Relaxed structures from a DFT study of the reaction SiH3(NSi2H6) → SiH3* + NSi2H6* (dissociative adsorption) on bare TiN(100)

They can include metastable forms and reference structures, such as a clean host or a free molecule. Learned potentials proposed many of the starting structures, and made any amorphous part.

A slab (H9N53Si3Ti52), relaxed in r2SCAN+rVV10 with the first 52 atoms held:
117
Lattice="10.77 0 0 0 10.77 0 0 0 22.5" pbc="T T F"
N 0 0 6
Ti 2.071 0.414 6
N 4.142 0.828 6
Ti 6.213 1.243 6
N 8.285 1.657 6
Ti 10.356 2.071 6
N 1.657 2.485 6
Ti 3.728 2.9 6
N 5.799 3.314 6
Ti 7.87 3.728 6
N 9.941 4.142 6
Ti 1.243 4.557 6
N 3.314 4.971 6
Ti 5.385 5.385 6
N 7.456 5.799 6
Ti 9.527 6.213 6
N 0.828 6.628 6
Ti 2.9 7.042 6
N 4.971 7.456 6
Ti 7.042 7.87 6
N 9.113 8.285 6
Ti 0.414 8.699 6
N 2.485 9.113 6
Ti 4.557 9.527 6
N 6.628 9.941 6
Ti 8.699 10.356 6
Ti 0 0 8.112
N 2.071 0.414 8.112
Ti 4.142 0.828 8.112
N 6.213 1.243 8.112
Ti 8.285 1.657 8.112
N 10.356 2.071 8.112
Ti 1.657 2.485 8.112
N 3.728 2.9 8.112
Ti 5.799 3.314 8.112
N 7.87 3.728 8.112
Ti 9.941 4.142 8.112
N 1.243 4.557 8.112
Ti 3.314 4.971 8.112
N 5.385 5.385 8.112
Ti 7.456 5.799 8.112
N 9.527 6.213 8.112
Ti 0.828 6.628 8.112
N 2.9 7.042 8.112
Ti 4.971 7.456 8.112
N 7.042 7.87 8.112
Ti 9.113 8.285 8.112
N 0.414 8.699 8.112
Ti 2.485 9.113 8.112
N 4.557 9.527 8.112
Ti 6.628 9.941 8.112
N 8.699 10.356 8.112
N 0 0.001 10.237
Ti 2.076 0.417 10.224
N 4.143 0.826 10.237
Ti 6.21 1.257 10.232
N 8.282 1.656 10.236
Ti 10.346 2.066 10.224
N 1.658 2.484 10.237
Ti 3.747 2.902 10.238
N 5.797 3.316 10.234
Ti 7.849 3.718 10.239
N 9.94 4.14 10.237
Ti 1.252 4.556 10.229
N 3.313 4.971 10.237
N 7.456 5.795 10.236
Ti 9.517 6.211 10.226
N 0.83 6.63 10.237
Ti 2.924 7.044 10.235
N 4.974 7.454 10.247
Ti 7.023 7.858 10.232
N 9.11 8.288 10.237
Ti 0.418 8.704 10.216
N 2.487 9.114 10.242
Ti 4.557 9.521 10.24
N 6.626 9.943 10.243
Ti 8.697 10.365 10.224
Ti 5.385 5.383 10.261
Ti -0.001 0 12.234
Ti 1.646 2.465 12.23
Ti 9.969 4.134 12.231
Ti 3.197 4.962 12.238
Ti 7.569 5.823 12.237
Ti 0.804 6.642 12.23
Ti 9.117 8.306 12.229
Ti 2.468 9.115 12.24
Ti 6.64 9.958 12.237
Ti 4.134 0.805 12.272
Ti 8.3 1.655 12.271
Ti 5.81 3.211 12.296
Ti 4.959 7.555 12.313
N 2.06 0.414 12.387
N 6.22 1.225 12.361
N 10.359 2.069 12.388
N 3.716 2.906 12.353
N 7.878 3.738 12.354
N 1.231 4.552 12.399
N 9.539 6.221 12.399
N 2.885 7.039 12.374
N 7.057 7.871 12.374
N 0.413 8.705 12.385
N 4.551 9.533 12.409
N 8.706 10.351 12.386
N 5.388 5.369 12.474
Si 5.369 5.466 14.217
H 5.052 7.071 14.205
H 4.348 1.113 14.439
H 7.987 1.841 14.432
N 5.771 3.452 14.534
H 4.022 5.237 14.84
H 6.705 5.768 14.836
Si 4.474 2.454 15.132
Si 7.352 3.027 15.128
H 3.146 3.106 15.083
H 8.326 4.14 15.087
H 4.743 2.065 16.543
H 7.252 2.555 16.536

A slab (H9N53Si3Ti52), relaxed in r2SCAN+rVV10 with the first 52 atoms held:
117
Lattice="10.77 0 0 0 10.77 0 0 0 22.5" pbc="T T F"
N 0 0 6
Ti 2.071 0.414 6
N 4.142 0.828 6
Ti 6.213 1.243 6
N 8.285 1.657 6
Ti 10.356 2.071 6
N 1.657 2.485 6
Ti 3.728 2.9 6
N 5.799 3.314 6
Ti 7.87 3.728 6
N 9.941 4.142 6
Ti 1.243 4.557 6
N 3.314 4.971 6
Ti 5.385 5.385 6
N 7.456 5.799 6
Ti 9.527 6.213 6
N 0.828 6.628 6
Ti 2.9 7.042 6
N 4.971 7.456 6
Ti 7.042 7.87 6
N 9.113 8.285 6
Ti 0.414 8.699 6
N 2.485 9.113 6
Ti 4.557 9.527 6
N 6.628 9.941 6
Ti 8.699 10.356 6
Ti 0 0 8.112
N 2.071 0.414 8.112
Ti 4.142 0.828 8.112
N 6.213 1.243 8.112
Ti 8.285 1.657 8.112
N 10.356 2.071 8.112
Ti 1.657 2.485 8.112
N 3.728 2.9 8.112
Ti 5.799 3.314 8.112
N 7.87 3.728 8.112
Ti 9.941 4.142 8.112
N 1.243 4.557 8.112
Ti 3.314 4.971 8.112
N 5.385 5.385 8.112
Ti 7.456 5.799 8.112
N 9.527 6.213 8.112
Ti 0.828 6.628 8.112
N 2.9 7.042 8.112
Ti 4.971 7.456 8.112
N 7.042 7.87 8.112
Ti 9.113 8.285 8.112
N 0.414 8.699 8.112
Ti 2.485 9.113 8.112
N 4.557 9.527 8.112
Ti 6.628 9.941 8.112
N 8.699 10.356 8.112
N -0.001 0 10.241
Ti 2.07 0.418 10.224
N 4.142 0.832 10.24
Ti 6.216 1.26 10.241
N 8.283 1.661 10.24
Ti 10.346 2.071 10.234
N 1.657 2.487 10.242
Ti 3.741 2.91 10.247
N 5.8 3.316 10.235
N 9.941 4.141 10.245
Ti 1.251 4.556 10.232
N 3.317 4.971 10.24
Ti 5.391 5.372 10.242
N 7.456 5.798 10.227
Ti 9.52 6.208 10.233
N 0.827 6.625 10.243
Ti 2.901 7.033 10.233
N 4.971 7.453 10.241
Ti 7.044 7.858 10.231
N 9.113 8.284 10.241
Ti 0.415 8.696 10.225
N 2.486 9.112 10.24
Ti 4.556 9.53 10.221
N 6.627 9.942 10.238
Ti 8.697 10.361 10.229
Ti 7.856 3.733 10.253
Ti 4.133 0.816 12.234
Ti 1.65 2.481 12.236
Ti 9.951 4.142 12.239
Ti 0.827 6.628 12.238
Ti 4.965 7.466 12.231
Ti 9.115 8.288 12.236
Ti 2.484 9.111 12.235
Ti 6.627 9.927 12.227
Ti 0.002 10.769 12.237
Ti 8.286 1.646 12.259
Ti 5.802 3.316 12.292
Ti 3.314 4.969 12.262
Ti 7.455 5.811 12.256
N 2.07 0.412 12.393
N 6.209 1.234 12.374
N 10.36 2.069 12.397
N 3.726 2.892 12.392
N 7.88 3.729 12.393
N 1.24 4.553 12.398
N 5.379 5.393 12.36
N 9.535 6.215 12.394
N 2.897 7.048 12.392
N 7.039 7.88 12.389
N 0.414 8.698 12.392
N 4.554 9.526 12.394
N 8.699 10.348 12.391
H 7.158 5.848 14.325
H 7.891 1.525 14.523
H 3.647 4.84 14.51
N 5.927 3.38 14.714
H 5.573 0.714 14.973
H 3.457 2.458 15.147
Si 6.57 1.789 15.166
Si 4.265 3.691 15.239
H 8.464 3.978 15.242
Si 7.129 4.608 15.156
H 6.763 5.128 16.5
H 6.883 1.859 16.624
H 4.304 4.125 16.662

A slab (H9N53Si3Ti52), relaxed in r2SCAN+rVV10 with the first 52 atoms held:
117
Lattice="10.77 0 0 0 10.77 0 0 0 22.5" pbc="T T F"
N 0 0 6
Ti 2.071 0.414 6
N 4.142 0.828 6
Ti 6.213 1.243 6
N 8.285 1.657 6
Ti 10.356 2.071 6
N 1.657 2.485 6
Ti 3.728 2.9 6
N 5.799 3.314 6
Ti 7.87 3.728 6
N 9.941 4.142 6
Ti 1.243 4.557 6
N 3.314 4.971 6
Ti 5.385 5.385 6
N 7.456 5.799 6
Ti 9.527 6.213 6
N 0.828 6.628 6
Ti 2.9 7.042 6
N 4.971 7.456 6
Ti 7.042 7.87 6
N 9.113 8.285 6
Ti 0.414 8.699 6
N 2.485 9.113 6
Ti 4.557 9.527 6
N 6.628 9.941 6
Ti 8.699 10.356 6
Ti 0 0 8.112
N 2.071 0.414 8.112
Ti 4.142 0.828 8.112
N 6.213 1.243 8.112
Ti 8.285 1.657 8.112
N 10.356 2.071 8.112
Ti 1.657 2.485 8.112
N 3.728 2.9 8.112
Ti 5.799 3.314 8.112
N 7.87 3.728 8.112
Ti 9.941 4.142 8.112
N 1.243 4.557 8.112
Ti 3.314 4.971 8.112
N 5.385 5.385 8.112
Ti 7.456 5.799 8.112
N 9.527 6.213 8.112
Ti 0.828 6.628 8.112
N 2.9 7.042 8.112
Ti 4.971 7.456 8.112
N 7.042 7.87 8.112
Ti 9.113 8.285 8.112
N 0.414 8.699 8.112
Ti 2.485 9.113 8.112
N 4.557 9.527 8.112
Ti 6.628 9.941 8.112
N 8.699 10.356 8.112
N -0.001 0.001 10.242
Ti 2.074 0.417 10.23
N 4.144 0.83 10.24
Ti 6.215 1.258 10.239
N 8.284 1.657 10.226
Ti 10.345 2.07 10.233
N 1.658 2.486 10.241
Ti 3.746 2.897 10.245
N 5.802 3.313 10.236
N 9.939 4.141 10.243
Ti 1.243 4.556 10.225
N 3.316 4.97 10.241
Ti 5.397 5.371 10.245
N 7.458 5.795 10.237
Ti 9.517 6.208 10.232
N 0.826 6.627 10.24
Ti 2.901 7.043 10.223
N 4.971 7.456 10.238
Ti 7.042 7.862 10.229
N 9.111 8.285 10.242
Ti 0.413 8.699 10.225
N 2.485 9.115 10.241
Ti 4.555 9.537 10.23
N 6.627 9.943 10.241
Ti 8.695 10.364 10.233
Ti 7.86 3.72 10.255
Ti 1.651 2.485 12.234
Ti 9.952 4.146 12.237
Ti 3.3 4.978 12.233
Ti 0.825 6.631 12.235
Ti 4.963 7.468 12.229
Ti 9.113 8.288 12.236
Ti 2.484 9.113 12.236
Ti 6.626 9.932 12.231
Ti 0.004 10.769 12.236
Ti 4.141 0.828 12.259
Ti 8.288 1.645 12.255
Ti 5.802 3.314 12.292
Ti 7.454 5.809 12.262
N 2.066 0.414 12.395
N 6.21 1.233 12.36
N 10.363 2.072 12.393
N 3.723 2.905 12.389
N 7.88 3.73 12.391
N 1.242 4.559 12.395
N 5.376 5.391 12.378
N 9.532 6.217 12.394
N 2.896 7.044 12.392
N 7.038 7.876 12.392
N 0.414 8.699 12.391
N 4.554 9.523 12.393
N 8.701 10.345 12.388
H 8.025 1.487 14.314
H 7.12 5.768 14.481
H 4.408 1.118 14.554
N 5.969 3.322 14.717
H 4.675 5.679 14.997
H 3.333 3.269 15.133
Si 7.539 2.621 15.154
Si 6 5.041 15.151
Si 4.542 2.428 15.26
H 8.548 3.697 15.253
H 7.384 1.988 16.491
H 6.364 5.103 16.598
H 4.725 2.082 16.695

A slab (H9N53Si3Ti52), relaxed in r2SCAN+rVV10 with the first 52 atoms held:
117
Lattice="10.77 0 0 0 10.77 0 0 0 22.5" pbc="T T F"
N 0 0 6
Ti 2.071 0.414 6
N 4.142 0.828 6
Ti 6.214 1.243 6
N 8.285 1.657 6
Ti 10.356 2.071 6
N 1.657 2.485 6
Ti 3.728 2.9 6
N 5.799 3.314 6
Ti 7.87 3.728 6
N 9.942 4.142 6
Ti 1.243 4.557 6
N 3.314 4.971 6
Ti 5.385 5.385 6
N 7.456 5.799 6
Ti 9.527 6.214 6
N 0.828 6.628 6
Ti 2.9 7.042 6
N 4.971 7.456 6
Ti 7.042 7.87 6
N 9.113 8.285 6
Ti 0.414 8.699 6
N 2.485 9.113 6
Ti 4.557 9.527 6
N 6.628 9.942 6
Ti 8.699 10.356 6
Ti 0 0 8.112
N 2.071 0.414 8.112
Ti 4.142 0.828 8.112
N 6.214 1.243 8.112
Ti 8.285 1.657 8.112
N 10.356 2.071 8.112
Ti 1.657 2.485 8.112
N 3.728 2.9 8.112
Ti 5.799 3.314 8.112
N 7.87 3.728 8.112
Ti 9.942 4.142 8.112
N 1.243 4.557 8.112
Ti 3.314 4.971 8.112
N 5.385 5.385 8.112
Ti 7.456 5.799 8.112
N 9.527 6.214 8.112
Ti 0.828 6.628 8.112
N 2.9 7.042 8.112
Ti 4.971 7.456 8.112
N 7.042 7.87 8.112
Ti 9.113 8.285 8.112
N 0.414 8.699 8.112
Ti 2.485 9.113 8.112
N 4.557 9.527 8.112
Ti 6.628 9.942 8.112
N 8.699 10.356 8.112
N -0.001 0 10.241
Ti 2.077 0.418 10.23
N 4.145 0.829 10.238
N 8.283 1.657 10.226
Ti 10.344 2.068 10.232
N 1.657 2.486 10.238
Ti 3.746 2.895 10.244
N 5.801 3.312 10.236
Ti 7.858 3.722 10.24
N 9.939 4.141 10.24
Ti 1.247 4.558 10.221
N 3.318 4.97 10.24
Ti 5.396 5.37 10.246
N 7.457 5.797 10.241
Ti 9.519 6.211 10.229
N 0.827 6.627 10.239
Ti 2.902 7.043 10.224
N 4.972 7.456 10.242
Ti 7.041 7.866 10.23
N 9.111 8.286 10.242
Ti 0.413 8.698 10.224
N 2.486 9.115 10.241
Ti 4.557 9.539 10.233
N 6.627 9.943 10.244
Ti 8.693 10.363 10.232
Ti 6.215 1.255 10.254
Ti 1.641 2.486 12.227
Ti 9.949 4.151 12.231
Ti 3.303 4.979 12.233
Ti 0.826 6.63 12.234
Ti 4.967 7.462 12.235
Ti 9.113 8.285 12.237
Ti 2.484 9.11 12.236
Ti 6.628 9.931 12.238
Ti 0.004 10.767 12.235
Ti 4.131 0.827 12.262
Ti 8.297 1.659 12.254
Ti 5.801 3.311 12.292
Ti 7.456 5.801 12.258
N 2.062 0.414 12.391
N 6.216 1.233 12.39
N 10.365 2.074 12.388
N 3.72 2.905 12.378
N 7.878 3.735 12.36
N 1.242 4.559 12.392
N 5.378 5.387 12.39
N 9.532 6.216 12.393
N 2.897 7.043 12.393
N 7.039 7.873 12.397
N 0.413 8.699 12.391
N 4.554 9.521 12.395
N 8.701 10.348 12.392
H 8.341 1.963 14.319
H 4.037 1.149 14.477
H 7.295 5.431 14.562
N 5.855 3.147 14.721
H 3.181 3.44 14.994
Si 4.278 2.461 15.149
H 4.899 5.602 15.145
H 6.496 0.616 15.236
Si 7.102 1.963 15.153
Si 6.137 4.806 15.27
H 7.617 2.334 16.497
H 4.356 2.098 16.595
H 6.529 4.764 16.705

A slab (H9N53Si3Ti52), relaxed in r2SCAN+rVV10 with the first 52 atoms held:
117
Lattice="10.77 0 0 0 10.77 0 0 0 22.5" pbc="T T F"
N 0 0 6
Ti 2.071 0.414 6
N 4.142 0.828 6
Ti 6.214 1.243 6
N 8.285 1.657 6
Ti 10.356 2.071 6
N 1.657 2.485 6
Ti 3.728 2.9 6
N 5.799 3.314 6
Ti 7.87 3.728 6
N 9.942 4.142 6
Ti 1.243 4.557 6
N 3.314 4.971 6
Ti 5.385 5.385 6
N 7.456 5.799 6
Ti 9.527 6.214 6
N 0.828 6.628 6
Ti 2.9 7.042 6
N 4.971 7.456 6
Ti 7.042 7.87 6
N 9.113 8.285 6
Ti 0.414 8.699 6
N 2.485 9.113 6
Ti 4.557 9.527 6
N 6.628 9.942 6
Ti 8.699 10.356 6
Ti 0 0 8.112
N 2.071 0.414 8.112
Ti 4.142 0.828 8.112
N 6.214 1.243 8.112
Ti 8.285 1.657 8.112
N 10.356 2.071 8.112
Ti 1.657 2.485 8.112
N 3.728 2.9 8.112
Ti 5.799 3.314 8.112
N 7.87 3.728 8.112
Ti 9.942 4.142 8.112
N 1.243 4.557 8.112
Ti 3.314 4.971 8.112
N 5.385 5.385 8.112
Ti 7.456 5.799 8.112
N 9.527 6.214 8.112
Ti 0.828 6.628 8.112
N 2.9 7.042 8.112
Ti 4.971 7.456 8.112
N 7.042 7.87 8.112
Ti 9.113 8.285 8.112
N 0.414 8.699 8.112
Ti 2.485 9.113 8.112
N 4.557 9.527 8.112
Ti 6.628 9.942 8.112
N 8.699 10.356 8.112
N 0.001 0 10.236
Ti 2.077 0.419 10.222
N 4.143 0.828 10.235
Ti 6.209 1.262 10.229
N 8.281 1.657 10.233
Ti 10.344 2.066 10.224
N 1.659 2.484 10.237
Ti 3.753 2.903 10.24
Ti 7.845 3.714 10.242
N 9.94 4.138 10.237
Ti 1.255 4.554 10.229
N 3.317 4.97 10.239
N 7.458 5.794 10.238
Ti 9.519 6.208 10.224
N 0.831 6.629 10.237
Ti 2.924 7.043 10.235
N 4.973 7.455 10.233
Ti 7.024 7.858 10.232
N 9.11 8.287 10.236
Ti 0.417 8.703 10.213
N 2.486 9.116 10.239
Ti 4.556 9.525 10.239
N 6.627 9.945 10.241
Ti 8.697 10.368 10.222
N 5.797 3.316 10.252
Ti 5.387 5.379 10.265
Ti 1.646 2.463 12.231
Ti 9.97 4.133 12.232
Ti 3.198 4.955 12.239
Ti 7.572 5.815 12.236
Ti 0.806 6.643 12.229
Ti 9.116 8.303 12.227
Ti 2.464 9.116 12.235
Ti 6.644 9.959 12.231
Ti 0 10.766 12.231
Ti 4.13 0.798 12.277
N 6.223 1.218 12.343
Ti 8.308 1.653 12.277
Ti 4.955 7.573 12.278
N 2.058 0.412 12.381
N 10.362 2.068 12.383
N 3.717 2.905 12.355
Ti 5.812 3.202 12.357
N 7.879 3.737 12.357
N 1.234 4.551 12.398
N 9.538 6.219 12.396
N 2.886 7.039 12.376
N 7.057 7.871 12.375
N 0.413 8.704 12.384
N 4.55 9.538 12.401
N 8.708 10.348 12.381
N 5.385 5.387 12.535
Si 5.323 5.667 14.243
H 5.017 7.201 14.263
H 4.243 0.98 14.378
H 8.129 1.763 14.376
N 5.816 3.201 14.533
H 4.085 5.211 14.934
H 6.629 5.714 14.956
Si 4.504 2.281 15.129
Si 7.382 2.86 15.13
H 3.204 2.999 15.132
H 8.302 4.025 15.14
H 4.756 1.785 16.511
H 7.339 2.298 16.509
